{"compound": "Cs3F8Hg2K", "space_group": "#164", "method": "r2SCAN meta-GGA", "mean electron mass [electron masses]": 0.84}
{"compound": "AlSe3Y", "space_group": "#40", "method": "r²SCAN+rVV10", "electrons per atom (filled shells, Y 4d)": 1.7, "electrons per atom (filled shells, Al 3p)": 1.6, "electrons per atom (filled shells, Se 4p)": 4.7, "band centre from the valence band top (filled shells, Se 4p) [eV]": -1.79}
{"compound": "Au2Ga4Na", "space_group": "#62", "method": "r2SCAN meta-GGA", "calculated band gap with spin-orbit coupling [eV]": 0.00}
{"compound": "MnO6SbSr2", "space_group": "#87", "method": "r²SCAN+U", "bulk over shear modulus": 1.92, "longitudinal sound speed [km/s]": 6.53, "transverse sound speed [km/s]": 3.62, "mean sound speed [km/s]": 4.03, "Debye temperature [K]": 518, "minimum lattice thermal conductivity [W/(m K)]": 1.4}
{"compound": "Ag3Ga4Zn2", "space_group": "#156", "method": "r2SCAN meta-GGA", "mean Bader basin volume (Ag) [Å³]": 17.9, "mean Bader basin volume (Zn) [Å³]": 15.4, "mean Bader basin volume (Ga) [Å³]": 17.0}
{"compound": "Hf4SnTe5", "space_group": "#12", "method": "r²SCAN+rVV10", "interband ε2 (3 eV)": 9.3, "interband ε2 (5 eV)": 9.1}
{"compound": "AgLa2Rh3Sb4", "space_group": "#115", "method": "r2SCAN meta-GGA", "volume [Å³ per atom]": 22.5}
{"compound": "Br6HgIn2Na2", "space_group": "#12", "method": "r²SCAN+rVV10", "nearest neighbours (In–Br) [Å]": 2.59, "nearest neighbours (Na–Br) [Å]": 2.89, "nearest neighbours (Hg–In) [Å]": 3.64}
{"compound": "Cs2LiNbSe4", "space_group": "#70", "method": "r²SCAN+rVV10", "electron mass (along a) [m_e]": 0.79, "electron mass (along c) [m_e]": 1.4, "electron mass (along b) [m_e]": 2.0}
{"compound": "LiO4Rb2V", "space_group": "#36", "method": "r²SCAN shifted to the HSE06 gap", "refractive index at 589 nm (along a)": 1.77, "refractive index at 589 nm (along b)": 1.76, "refractive index at 589 nm (along c)": 1.78}
{"compound": "Ge4MgNi3Y2", "space_group": "#115", "method": "r2SCAN meta-GGA", "shear modulus [GPa]": 56.1, "Young's modulus [GPa]": 144, "Poisson ratio": 0.28, "density [g/cm³]": 6.61, "hydrostatic bulk modulus [GPa]": 111, "universal anisotropy index": 0.24}
{"compound": "FO2PbSc", "space_group": "#99", "method": "r2SCAN meta-GGA", "energy above hull [meV/atom]": 29, "cohesive energy [eV/atom]": 5.60, "density [g/cm³]": 6.90, "formation energy with spin-orbit coupling [eV/atom]": -2.865}